Computed values

Crystal & System & Method & Remark & ⁶⁷Zn quadrupole coupling constant (C_Q) [MHz] \\
\hline
amorphous InGaZnO$_4$ & Zn atom (bonded to 4 O; 3.93 Å from the defect) at interstitial H (charge -1; as H on metal; nearest metals Zn at 1.8 Å, In at 1.8 Å, In at 2.6 Å, In at 3.2 Å and Ga at 3.3 Å) & HSE06 on r2SCAN geometries & such values missed their lab check; a learned potential made the glass; usually not the lowest form at this charge; includes a lasting rearrangement of the glass & -14.6 \\